{"compound": "Si vacancy near the SiO2/relaxed Si0.5Ge0.5(001) interface", "system": "0.8 Å into the Si0.5Ge0.5 from interface 2, at a site bonded to 1 Ge + 2 O + 1 Si", "method": "HSE06", "remark": "one site in one model; one charge is only metastable; includes a wider rearrangement of the stack; this method missed its lab check", "E_T,vert(+2→+1) − E_V(Si0.5Ge0.5) [eV]": -0.12, "energy gained by relaxing the defect in charge state +1 from the geometry of charge state +2 [eV]": 0.17, "ΔQ (+2/+1) [amu^½ Å]": 3.0}